Calculated properties

Crystal & Case & Method & Remark & Shortest Co-C bond distance [Å] & Maximum Co–C bond length [Å] & Minimum Co–Al bond distance to the substrate [Å] & Longest Co–Al bond length to the surface [Å] & z − z(top heavy atom of the adsorbate-free surface) [Å] \\
\hline
adsorbate-free Al(111) & Co atom (in C5H5Co; bonded to 5 C, and to 4 Al of the surface) of the adsorbed product of the step CoCp2 → Co(C5H5)* + C5H5*, coverage 0.91 per nm² & r²SCAN+rVV10 & the product may have lower forms & 2.07 & 2.08 & 2.27 & 2.65 & 1.5 \\